Ge1 O4 Si1 (Pnc2) by r2SCAN+D3(BJ)-ATM → volume 8.3 Å³/atom